{"formula": "V-Ni-Ga compound V3NiGa4", "sg": "Pmn21", "xc": "r²SCAN", "number of electrons in occupied 4p states per Ga atom": 2.4, "occupied Ga 4p band center relative to the Fermi level [eV]": -3.79}
{"formula": "Ba2Zr6PCl17", "sg": "I4/m", "xc": "r²SCAN+rVV10", "number of electrons in occupied 3p states per Cl atom": 5.5, "occupied Cl 3p band centre relative to the VBM [eV]": -5.70}
{"formula": "LaI3", "sg": "Cmcm", "xc": "r²SCAN+rVV10", "number of electrons in occupied 5d states per La atom": 1.8, "number of electrons in occupied 4f states per La atom": 0.2, "occupied La 4f band centre relative to the VBM [eV]": -1.45, "number of electrons in occupied 5p states per I atom": 5.3, "occupied I 5p band centre relative to the VBM [eV]": -1.92}
{"formula": "indium tin telluride (InSn5Te6)", "sg": "C2/m", "xc": "r²SCAN+rVV10", "number of electrons in occupied 5s states per In atom": 1.6, "occupied In 5s band center relative to the Fermi level [eV]": -4.37, "number of electrons in occupied 5p states per In atom": 1.5, "number of electrons in occupied 5s states per Sn atom": 1.9, "occupied Sn 5s band center relative to the Fermi level [eV]": -6.35, "number of electrons in occupied 5p states per Sn atom": 2.0}
{"formula": "Hf-Zr-Nb-Zn compound HfZr2NbZn8", "sg": "R3m", "xc": "r²SCAN", "number of electrons in occupied 5d states per Hf atom": 3.6, "occupied Hf 5d band center relative to the Fermi level [eV]": -1.64, "number of electrons in occupied 4d states per Zr atom": 3.6, "occupied Zr 4d band center relative to the Fermi level [eV]": -1.67, "number of electrons in occupied 4d states per Nb atom": 4.8, "occupied Nb 4d band center relative to the Fermi level [eV]": -1.42}
{"formula": "Y-Au-In compound Y2Au6In", "sg": "P-3m1", "xc": "r²SCAN", "number of electrons in occupied 4d states per Y atom": 2.0, "occupied Y 4d band center relative to the Fermi level [eV]": -2.99, "number of electrons in occupied 5d states per Au atom": 9.7, "occupied Au 5d band center relative to the Fermi level [eV]": -4.80, "number of electrons in occupied 5s states per In atom": 1.3, "occupied In 5s band center relative to the Fermi level [eV]": -6.31}
{"formula": "lanthanum zinc germanide (La2ZnGe3)", "sg": "Fmmm", "xc": "r²SCAN", "number of electrons in occupied 5d states per La atom": 2.3, "occupied La 5d band center relative to the Fermi level [eV]": -2.25, "number of electrons in occupied 4f states per La atom": 0.1, "occupied La 4f band center relative to the Fermi level [eV]": -1.80, "number of electrons in occupied 3d states per Zn atom": 9.9, "occupied Zn 3d band center relative to the Fermi level [eV]": -8.00}
{"formula": "Hf-Ni-Al compound HfNi4Al3", "sg": "R-3m", "xc": "r²SCAN", "number of electrons in occupied 5d states per Hf atom": 3.2, "occupied Hf 5d band center relative to the Fermi level [eV]": -3.23, "number of electrons in occupied 3d states per Ni atom": 8.9, "occupied Ni 3d band center relative to the Fermi level [eV]": -2.41, "number of electrons in occupied 3p states per Al atom": 2.4, "occupied Al 3p band center relative to the Fermi level [eV]": -4.15}
{"formula": "potassium thallium silver fluoride (K2TlAgF6)", "sg": "P21/c", "xc": "r²SCAN", "number of electrons in occupied 4d states per Ag atom": 9.9, "occupied Ag 4d band centre relative to the VBM [eV]": -0.93, "number of electrons in occupied 2p states per F atom": 5.7, "occupied F 2p band centre relative to the VBM [eV]": -3.59}
{"formula": "Co-Ru-Al compound CoRuAl2", "sg": "P4/mmm", "xc": "r²SCAN", "number of electrons in occupied 3d states per Co atom": 8.0, "occupied Co 3d band center relative to the Fermi level [eV]": -1.64, "number of electrons in occupied 4d states per Ru atom": 7.7, "occupied Ru 4d band center relative to the Fermi level [eV]": -2.21, "number of electrons in occupied 3p states per Al atom": 2.1, "occupied Al 3p band center relative to the Fermi level [eV]": -3.90}
{"formula": "AuIr(SO4)2", "sg": "C2/m", "xc": "r²SCAN", "number of electrons in occupied 5d states per Au atom": 9.6, "occupied Au 5d band centre relative to the VBM [eV]": -1.65, "number of electrons in occupied 5d states per Ir atom": 7.0, "occupied Ir 5d band centre relative to the VBM [eV]": -2.33, "number of electrons in occupied 3p states per S atom": 1.2, "occupied S 3p band centre relative to the VBM [eV]": -8.59}
{"formula": "AgOsOCl4", "sg": "P-1", "xc": "r²SCAN+rVV10", "number of electrons in occupied 4d states per Ag atom": 9.8, "occupied Ag 4d band center relative to the Fermi level [eV]": -2.57, "number of electrons in occupied 5d states per Os atom": 5.8, "occupied Os 5d band center relative to the Fermi level [eV]": -3.88, "number of electrons in occupied 2p states per O atom": 4.7, "occupied O 2p band center relative to the Fermi level [eV]": -5.83}
{"formula": "AgSeS", "sg": "P2/m", "xc": "r²SCAN", "number of electrons in occupied 4d states per Ag atom": 9.7, "occupied Ag 4d band center relative to the Fermi level [eV]": -4.19, "number of electrons in occupied 4p states per Se atom": 4.3, "occupied Se 4p band center relative to the Fermi level [eV]": -3.65, "number of electrons in occupied 3p states per S atom": 4.4, "occupied S 3p band center relative to the Fermi level [eV]": -3.80}
{"formula": "Zr-In compound Zr3In7", "sg": "C2/m", "xc": "r²SCAN", "number of electrons in occupied 4d states per Zr atom": 3.2, "occupied Zr 4d band center relative to the Fermi level [eV]": -1.93, "number of electrons in occupied 5s states per In atom": 1.1, "occupied In 5s band center relative to the Fermi level [eV]": -5.99, "number of electrons in occupied 5p states per In atom": 2.1, "occupied In 5p band center relative to the Fermi level [eV]": -3.52}
{"formula": "Ba2ScF8", "sg": "C2/m", "xc": "r²SCAN", "number of electrons in occupied 5p states per Ba atom": 5.9, "occupied Ba 5p band centre relative to the VBM [eV]": -8.34, "number of electrons in occupied 3d states per Sc atom": 1.0, "occupied Sc 3d band centre relative to the VBM [eV]": -2.33, "number of electrons in occupied 2p states per F atom": 5.6, "occupied F 2p band centre relative to the VBM [eV]": -1.44}
{"formula": "Co2RhAl3", "sg": "P4/mmm", "xc": "r²SCAN", "number of electrons in occupied 3d states per Co atom": 8.1, "occupied Co 3d band center relative to the Fermi level [eV]": -1.91, "number of electrons in occupied 4d states per Rh atom": 8.5, "occupied Rh 4d band center relative to the Fermi level [eV]": -3.35, "number of electrons in occupied 3p states per Al atom": 2.2, "occupied Al 3p band center relative to the Fermi level [eV]": -4.40}
{"formula": "Y2NiCuC", "sg": "P4/mmm", "xc": "r²SCAN", "number of electrons in occupied 4d states per Y atom": 2.1, "occupied Y 4d band center relative to the Fermi level [eV]": -2.47, "number of electrons in occupied 3d states per Ni atom": 8.6, "occupied Ni 3d band center relative to the Fermi level [eV]": -2.69, "number of electrons in occupied 3d states per Cu atom": 9.7, "occupied Cu 3d band center relative to the Fermi level [eV]": -3.09}
{"formula": "NbCoSn", "sg": "F-43m", "xc": "r²SCAN", "number of electrons in occupied 4d states per Nb atom": 4.3, "occupied Nb 4d band centre relative to the VBM [eV]": -1.82, "number of electrons in occupied 3d states per Co atom": 7.9, "occupied Co 3d band centre relative to the VBM [eV]": -1.38, "number of electrons in occupied 5s states per Sn atom": 1.3, "occupied Sn 5s band centre relative to the VBM [eV]": -7.67}
{"formula": "Hf-Be compound HfBe5", "sg": "P6/mmm", "xc": "r²SCAN", "number of electrons in occupied 5d states per Hf atom": 2.8, "occupied Hf 5d band center relative to the Fermi level [eV]": -2.26}
{"formula": "C16H17N3O4", "sg": "P-1", "xc": "r²SCAN+rVV10", "number of electrons in occupied 2p states per N atom": 2.9, "occupied N 2p band centre relative to the VBM [eV]": -5.93}
{"formula": "Heusler HoCu2In", "xc": "r²SCAN", "number of electrons in occupied 5p states per In atom": 2.7, "occupied In 5p band center relative to the Fermi level [eV]": -2.64}
{"formula": "Y-Au-In compound Y3Au2In3", "sg": "P-62m", "xc": "r²SCAN", "number of electrons in occupied 5p states per In atom": 2.3, "occupied In 5p band center relative to the Fermi level [eV]": -2.45}
{"formula": "nickel neptunium chloride (NiNpCl6)", "sg": "P-31m", "xc": "r²SCAN+U+rVV10", "number of electrons in occupied 3d states per Ni atom": 8.3, "occupied Ni 3d band centre relative to the VBM [eV]": -3.73, "number of electrons in occupied 6d states per Np atom": 2.1, "number of electrons in occupied 5f states per Np atom": 3.9, "occupied Np 5f band centre relative to the VBM [eV]": -0.63, "number of electrons in occupied 3p states per Cl atom": 5.3}
{"formula": "Tl4GeSe4", "sg": "C2/c", "xc": "r²SCAN+rVV10", "number of electrons in occupied 4p states per Se atom": 4.5, "occupied Se 4p band centre relative to the VBM [eV]": -2.18}
{"formula": "Ti-Rh-Zn compound Ti4Rh2Zn3", "sg": "C2/m", "xc": "r²SCAN", "number of electrons in occupied 3d states per Ti atom": 3.0, "occupied Ti 3d band center relative to the Fermi level [eV]": -1.77, "number of electrons in occupied 4d states per Rh atom": 8.4, "occupied Rh 4d band center relative to the Fermi level [eV]": -3.26, "number of electrons in occupied 3d states per Zn atom": 9.9, "occupied Zn 3d band center relative to the Fermi level [eV]": -7.34}
{"formula": "Hf-Pd-Au compound HfPd4Au2", "sg": "P1", "xc": "r²SCAN", "number of electrons in occupied 5d states per Hf atom": 2.7, "occupied Hf 5d band center relative to the Fermi level [eV]": -3.50, "number of electrons in occupied 4d states per Pd atom": 9.3, "occupied Pd 4d band center relative to the Fermi level [eV]": -2.87, "number of electrons in occupied 5d states per Au atom": 9.6, "occupied Au 5d band center relative to the Fermi level [eV]": -4.72}
{"formula": "lanthanum magnesium copper germanide (LaMg2Cu2Ge2)", "sg": "R-3m", "xc": "r²SCAN", "number of electrons in occupied 4s states per Ge atom": 1.5, "occupied Ge 4s band center relative to the Fermi level [eV]": -9.12, "number of electrons in occupied 4p states per Ge atom": 3.7, "occupied Ge 4p band center relative to the Fermi level [eV]": -3.06}
{"formula": "NiRh5Se8", "sg": "F-43m", "xc": "r²SCAN", "number of electrons in occupied 3d states per Ni atom": 8.8, "occupied Ni 3d band center relative to the Fermi level [eV]": -1.64, "number of electrons in occupied 4d states per Rh atom": 8.0, "occupied Rh 4d band center relative to the Fermi level [eV]": -2.73, "number of electrons in occupied 4p states per Se atom": 4.3, "occupied Se 4p band center relative to the Fermi level [eV]": -4.11}
{"formula": "Ba2Rh3PtSb4", "sg": "P-4m2", "xc": "r²SCAN", "number of electrons in occupied 5s states per Sb atom": 1.6, "occupied Sb 5s band center relative to the Fermi level [eV]": -9.83, "number of electrons in occupied 5p states per Sb atom": 3.6, "occupied Sb 5p band center relative to the Fermi level [eV]": -3.45}
{"formula": "C14H10O2N2Cl2", "sg": "P-1", "xc": "r²SCAN+rVV10", "number of electrons in occupied 2p states per N atom": 3.6, "occupied N 2p band centre relative to the VBM [eV]": -6.56, "number of electrons in occupied 3p states per Cl atom": 5.1, "occupied Cl 3p band centre relative to the VBM [eV]": -3.20}
{"formula": "Ba3WO5Br2", "sg": "Cmcm", "xc": "r²SCAN", "number of electrons in occupied 4p states per Br atom": 5.8, "occupied Br 4p band centre relative to the VBM [eV]": -1.44}
{"formula": "cerium nickel silicide (CeNiSi2)", "sg": "Cmcm", "xc": "r²SCAN", "number of electrons in occupied 3p states per Si atom": 2.8, "occupied Si 3p band center relative to the Fermi level [eV]": -3.39}